Within r²SCAN+rVV10, the reaction SiH2Cl* → SiHCl* + H* (decomposition of an adsorbed fragment; the group's H moves to a surface Ge atom that is two bonds from its site, and its Si atom bonds to a surface Ge atom that is two bonds from its site) at the two atoms of one dimer (Ge-SiH2Cl and Ge-Cl) on otherwise clean Ge(001)-2×1, strained by −3.0% in its plane (2.41 nm² cell) (remark: a state with two lone dangling bonds may have a lower, spin-polarized form) is found to have a length of the newly formed H-Ge bond in the product of 1.54 Å and a length of the newly formed Si-Ge bond in the product of 2.43 Å.